When ordered Mg0.5Zn0.5Te [P-4m2, No. 115] is calculated with r²SCAN and r²SCAN+rVV10, the largest Pockels coefficient is 2.92 pm/V, the largest n3r is 45.8 pm/V and the largest n3r over the permittivity along the field is 5.24 pm/V.
When AlAgSeS [Cc, No. 9] is calculated with r2SCAN, the largest Pockels coefficient is 2.59 pm/V, the largest n3r is 35.7 pm/V and the largest n3r over the permittivity along the field is 4.35 pm/V.
We ran r²SCAN and r²SCAN+rVV10 on BaAu2GeSeS3 [P1] and found that its largest Pockels coefficient is 6.58 pm/V, its largest n3r is 101 pm/V and its largest n3r over the permittivity along the field is 7.86 pm/V.
When cristobalite-type germanium(IV) oxide [P41212, No. 92] is calculated with r2SCAN, the largest Pockels coefficient is 0.28 pm/V, the largest n3r is 1.31 pm/V and the largest n3r over the permittivity along the field is 0.23 pm/V.
We ran r2SCAN on Mg2AsN3 [Cmc21] and found that its largest Pockels coefficient is 1.56 pm/V, its largest n3r is 15.4 pm/V and its largest n3r over the permittivity along the field is 1.46 pm/V.
When InMg2SbO6 [R3, No. 146] is calculated with r2SCAN, the largest Pockels coefficient is 2.12 pm/V, the largest n3r is 15.2 pm/V and the largest n3r over the permittivity along the field is 1.27 pm/V.
We ran r2SCAN on Mg3CrN4 [Pmn21] and found that its largest Pockels coefficient is 0.76 pm/V, its largest n3r is 9.07 pm/V and its largest n3r over the permittivity along the field is 0.85 pm/V.
When TiCu4S4 [I-42m, No. 121] is calculated with r2SCAN, the largest Pockels coefficient is 5.36 pm/V, the largest n3r is 148 pm/V and the largest n3r over the permittivity along the field is 14.7 pm/V.
When InLa5Se8 [I-4, No. 82] is calculated with r²SCAN and r²SCAN+rVV10, the largest Pockels coefficient is 1.00 pm/V, the largest n3r is 29.1 pm/V and the largest n3r over the permittivity along the field is 1.22 pm/V.
We ran r2SCAN on WCa2SrN4 [Pmn21, No. 31] and found that its largest Pockels coefficient is 3.21 pm/V, its largest n3r is 32.6 pm/V and its largest n3r over the permittivity along the field is 2.84 pm/V.
We ran r2SCAN on Li8N2Se [I41md] and found that its largest Pockels coefficient is 0.82 pm/V, its largest n3r is 9.02 pm/V and its largest n3r over the permittivity along the field is 0.49 pm/V.
When Ba3BO7P [P63mc, No. 186] is calculated with r2SCAN, the largest Pockels coefficient is 0.81 pm/V, the largest n3r is 4.25 pm/V and the largest n3r over the permittivity along the field is 0.44 pm/V.
When PdNa2S2 [Cmc21, No. 36] is calculated with r2SCAN, the largest Pockels coefficient is 3.44 pm/V, the largest n3r is 62.4 pm/V and the largest n3r over the permittivity along the field is 4.42 pm/V.
We ran r²SCAN and r²SCAN+rVV10 on Ga2Te5 (digallium pentatelluride) [Cc, No. 9] and found that its largest Pockels coefficient is 11.4 pm/V, its largest n3r is 439 pm/V and its largest n3r over the permittivity along the field is 34.0 pm/V.
When CuAu-ordered InAlAs2 [P-4m2] is calculated with r²SCAN and r²SCAN+rVV10, the largest Pockels coefficient is 2.06 pm/V, the largest n3r is 63.0 pm/V and the largest n3r over the permittivity along the field is 5.15 pm/V.
When WZnMg2N4 [I-42m, No. 121] is calculated with r2SCAN, the largest Pockels coefficient is 1.56 pm/V, the largest n3r is 18.0 pm/V and the largest n3r over the permittivity along the field is 1.75 pm/V.
We ran r2SCAN on monoclinic Cu2SiS3 [Cc] and found that its largest Pockels coefficient is 6.44 pm/V, its largest n3r is 157 pm/V and its largest n3r over the permittivity along the field is 13.6 pm/V.
We ran r2SCAN on ScMgCu3Se4 [P-43m, No. 215] and found that its largest Pockels coefficient is 0.69 pm/V, its largest n3r is 11.9 pm/V, its largest n3r over the permittivity along the field is 1.28 pm/V and its refractive index is 2.586.
We ran r2SCAN on Li6Rb5B11O22 [C2, No. 5] and found that its largest Pockels coefficient is 1.03 pm/V, its largest n3r is 3.74 pm/V and its largest n3r over the permittivity along the field is 0.57 pm/V.
When Y2GeWO8 [I-4] is calculated with r2SCAN, the largest Pockels coefficient is 3.88 pm/V, the largest n3r is 33.2 pm/V and the largest n3r over the permittivity along the field is 2.09 pm/V.
We ran r2SCAN on Cu6TaVS8 [P-4m2] and found that its largest Pockels coefficient is 0.39 pm/V, its largest n3r is 6.22 pm/V and its largest n3r over the permittivity along the field is 0.94 pm/V.
We ran r2SCAN on defect chalcopyrite Al2HgSe4 and found that its largest Pockels coefficient is 6.26 pm/V, its largest n3r is 99.9 pm/V and its largest n3r over the permittivity along the field is 9.20 pm/V.
When Nb3Sc11O24 [P1, No. 1] is calculated with r2SCAN, the largest Pockels coefficient is 3.34 pm/V, the largest n3r is 36.0 pm/V and the largest n3r over the permittivity along the field is 1.12 pm/V.
We ran r2SCAN on VMgAgO4 [I-4, No. 82] and found that its largest Pockels coefficient is 4.09 pm/V, its largest n3r is 24.7 pm/V and its largest n3r over the permittivity along the field is 2.96 pm/V.